Simulation summary

cubic CdSe (F-43m) was studied in r2SCAN, where its directional harmonic mean hole mass ⟨1/m_h*⟩⁻¹ equals 0.232 mₑ. Measurements on CdSe (P63mc) find a hole mass of 0.6 m_e. Within PBEsol, neutral Ru on the Ti site (Ru_Ti) (site 2 of 2) in intermetallic Ti2TaNbRu4 (P4/mmm) (32-atom host supercell) is found to have a DOS near E_F (about ±0.4 eV) of 0.725 states/eV per atom.